DFT results

| crystal | system | method | remark | lower limit of log10 of the uptake rate on oxidized Co over that on SiO2 at 250 °C | upper limit of the base-10 logarithm of the uptake rate on oxidised cobalt relative to SiO2 at 250 °C |
|---|---|---|---|---|---|
| wurtzite CoO(0001) with 5.7 bridging OH per nm² (a model of cobalt's native oxide) versus amorphous SiO2 with 4.1 OH per nm² | initial uptake of MoCl5 after the inhibitor acetic acid (100 Pa; a full layer wherever it stays), precursor at 10 Pa | transition-state theory on r²SCAN+rVV10 (no better than guessing on published processes) | this method missed its lab check on sticking probabilities; first steps on ideal surfaces, not a film's selectivity; one patch of a glass that a learned potential made; the limits are for a further step that takes 1 s or no time; the slab has a lower form; this approach missed its lab check on selectivity; uptake on oxidised Co is rough | 2.9 | 17.6 |